DFT results

With rSCAN, we obtain for CdHg2ZnTe4 in Amm2 (remark: doubtful: it includes the strain energy of another functional's geometry) an enthalpy of mixing ΔH_mix from the Amm2 end members Cd3ZnTe4 and Hg3ZnTe4 of 0.528 meV atom⁻¹.